Calculated properties

## zinc-blende Al₀.₇₅Sc₀.₂₅N co-doped with 2.08% Be on the cation sublattice and 2.08% O on the anion sublattice, fully relaxed, single Al₃₅Sc₁₂BeN₄₇O SQS
r²SCAN+rVV10 results
remark: not checked against measurements
lattice parameter a: 4.483 Å

## layered hexagonal (held flat) Zn0.67Mg0.33O with uncompensated vacancies on 4.17% of the O sites, stress-free, one quasi-random Zn32Mg16O46 cell
DFT-LDA results
remark: not checked against measurements
lattice parameter a: 3.381 Å
unit-cell dimension along the c axis: 4.306 Å

## planar-constrained hexagonal h-AlN with 8.33% of the cations replaced by Mg and 8.33% by Zr, wz (0001) in-plane lattice, ε∥ = -1%, 1 SQS, Al₄₀Mg₄Zr₄N₄₈
DFT (PBEsol) results
remark: not checked against measurements
lattice parameter a: 3.151 Å
unit-cell dimension along the c axis: 4.535 Å

## Ga-doped wurtzite ZnO with Ga on 12.5% of cation sites and charge-compensating vacancies on 6.25% of cation sites, fully relaxed, single Zn₃₉Ga₆O₄₈ SQS
DFT-LDA results
lattice parameter a: 3.192 Å
unit-cell dimension along the c axis: 5.119 Å

## planar-constrained hexagonal h-AlN with 16.7% of the cations replaced by Ca and 16.7% by Si, wz (0001) in-plane lattice, ε∥ = +3%, 1 SQS, Al₃₂Ca₈Si₈N₄₈
r²SCAN+rVV10 results
remark: not checked against measurements
lattice parameter a: 3.276 Å
unit-cell dimension along the c axis: 4.438 Å

## cubic SiC (F4̄3m, no. 216), at a constant hydrostatic tensile stress of 2 GPa
RPBE results
lattice parameter a: 4.413 Å
experiment: SiC (β, cubic, F-43m) at ambient pressure: a = 4.36 Å (300 K)

## Ca-substituted wurtzite Zn₀.₆₇Mg₀.₃₃O (16.7% cation-site substitution), fully relaxed, single Zn₂₄Mg₁₆Ca₈O₄₈ SQS
HSE06 hybrid DFT results
remark: not checked against measurements
lattice parameter a: 3.352 Å
unit-cell dimension along the c axis: 5.200 Å

## anatase TiO₂/SnO₂ (001) superlattice, 5/1 periodicity in cation planes, stress-free I4̄m2 structure, ideal anatase frame with a ≤ b
r²SCAN+rVV10 results
remark: not checked against measurements
lattice parameter a: 3.799 Å
lattice constant b: 3.799 Å
length of lattice vector c: 9.741 Å
Vf.u.: 35.14 Å^3

## (Zn, H) co-doped anatase TiO₂ (1 Zn_Ti + 2 H_i in 16 f.u.), lowest-energy config. found, stress σ = 0, s.g. P1, ideal anatase axes a ≤ b
DFT (PBEsol) results
remark: not checked against measurements
lattice parameter a: 3.765 Å
lattice constant b: 3.769 Å
length of lattice vector c: 9.644 Å
Vf.u.: 34.21 Å^3
maximum deviation of the cell angles from 90°: 0.2 °

## Si- and Ti-codoped o-HfO₂ (Pca2₁), Si at 6.25% and Ti at 6.25% of the cation sublattice, fully relaxed, single Hf₂₈Si₂Ti₂O₆₄ SQS
DFT (PBEsol) results
remark: not checked against measurements; the polar phase is strongly distorted
lattice parameter a: 5.291 Å
b: 4.968 Å
unit-cell dimension along the c axis: 5.018 Å

## planar-constrained hexagonal h-AlN with 4.17% of the cations replaced by Mg and 4.17% by Ge, fully relaxed, single Al₄₄Mg₂Ge₂N₄₈ SQS
DFT (PBEsol) results
remark: not checked against measurements
lattice parameter a: 3.311 Å
unit-cell dimension along the c axis: 4.166 Å

## a (111) superlattice of perovskite BaTiO3 and BaSnO3, 2 and 2 cation planes in turn, stress-free, space group R-3m, pseudocubic axes a ≤ b ≤ c
DFT-LDA results
remark: not checked against measurements
lattice parameter a: 4.011 Å
lattice constant b: 4.011 Å
length of lattice vector c: 4.011 Å
Vf.u.: 64.52 Å^3
⟨B–X–B⟩ angle (B = octahedral cation, X = bridging anion): 179.9 °

## Sc- and V-codoped o-HfO₂ (Pca2₁), Sc at 9.38% and V at 9.38% of the cation sublattice, fully relaxed, single Hf₂₆Sc₃V₃O₆₄ SQS
r2SCAN meta-GGA results
remark: not checked against measurements
lattice parameter a: 5.279 Å
b: 4.999 Å
unit-cell dimension along the c axis: 5.049 Å

## cubic rocksalt (B1) AlN with lithium and phosphorus substituting 16.7% and 16.7% of the cations, respectively, fully relaxed, single Al₃₂Li₈P₈N₄₈ SQS
r2SCAN meta-GGA results
remark: not checked against measurements
lattice parameter a: 4.076 Å

## zinc blende BeO doped with 4.17% Mg on the cation sites, fully relaxed, single Be₄₆Mg₂O₄₈ SQS
DFT-LDA results
remark: not checked against measurements
lattice parameter a: 3.793 Å

## perovskite KTaO3 with 1 Na for K in 8 formula units, stress-free, space group Pm-3m, pseudocubic axes a ≤ b ≤ c
DFT-LDA results
remark: not checked against measurements
lattice parameter a: 3.953 Å
lattice constant b: 3.953 Å
length of lattice vector c: 3.953 Å
Vf.u.: 61.76 Å^3
⟨B–X–B⟩ angle (B = octahedral cation, X = bridging anion): 179.7 °

## Ruddlesden-Popper Sr4Zr3O10, (001) film at +2% biaxial strain, space group P21/c, the ideal Ruddlesden-Popper cell's axes a ≤ b
DFT (PBEsol) results
remark: not checked against measurements; the Ruddlesden-Popper cell can't hold tilts that may lower it
lattice parameter a: 4.182 Å
lattice constant b: 4.182 Å
length of lattice vector c: 28.517 Å
Vf.u.: 249.38 Å^3
⟨B–X–B⟩ angle (B = octahedral cation, X = bridging anion): 157.5 °
maximum deviation of the cell angles from 90°: 0.3 °

## 8-formula-unit SrTiO₃ perovskite supercell with 1 Na substituted for Sr and 1 Ta for Ti, one fully relaxed SQS supercell, Cm symmetry, apc ≤ bpc ≤ cpc
r²SCAN+rVV10 results
remark: not checked against measurements
lattice parameter a: 3.897 Å
lattice constant b: 3.907 Å
length of lattice vector c: 3.907 Å
Vf.u.: 59.48 Å^3
⟨B–X–B⟩ angle (B = octahedral cation, X = bridging anion): 170.0 °
maximum deviation of the cell angles from 90°: 0.1 °

## planar-constrained hexagonal h-Al₀.₆₇Sc₀.₃₃N with 2.08% of the cations replaced by Zn and 2.08% by Si, fully relaxed, single Al₃₀Sc₁₆SiZnN₄₈ SQS
DFT (PBEsol) results
remark: not checked against measurements
lattice parameter a: 3.434 Å
unit-cell dimension along the c axis: 4.269 Å

## perovskite compound NaTaO₃, Pnma phase, (110) film biaxially strained by -2%, pseudocubic setting with a ≤ b
DFT-LDA results
remark: not checked against measurements
lattice parameter a: 3.841 Å
lattice constant b: 3.841 Å
length of lattice vector c: 3.770 Å
Vf.u.: 55.57 Å^3
⟨B–X–B⟩ angle (B = octahedral cation, X = bridging anion): 152.6 °
maximum deviation of the cell angles from 90°: 2.1 °

## rock salt Al0.75Sc0.25N with Mg on 8.33% of the cation sites and Ti on 8.33% of the cation sites, stress-free, one quasi-random Al28Sc12Ti4Mg4N48 cell
DFT-LDA results
remark: not checked against measurements
lattice parameter a: 4.171 Å

## Pca2_1 HfO₂:(Al,Y) with 3.12% Al and 3.12% Y on the cation sublattice and 1.56% charge-compensating V_O on the O sublattice, fully relaxed, single Hf₃₀AlYO₆₃ SQS
r²SCAN+rVV10 results
remark: not checked against measurements
lattice parameter a: 5.238 Å
b: 5.026 Å
unit-cell dimension along the c axis: 5.062 Å

## zinc blende GaN doped with 4.17% Cr on the cation sites, fully relaxed, single Ga₄₆Cr₂N₄₈ SQS
DFT (PBEsol) results
remark: not checked against measurements
lattice parameter a: 4.500 Å

## planar-constrained hexagonal h-GaN with 16.7% of the cations replaced by Be and 16.7% by Ge, fully relaxed, single Ga₃₂Be₈Ge₈N₄₈ SQS
r²SCAN+rVV10 results
remark: not checked against measurements
lattice parameter a: 3.205 Å
unit-cell dimension along the c axis: 4.789 Å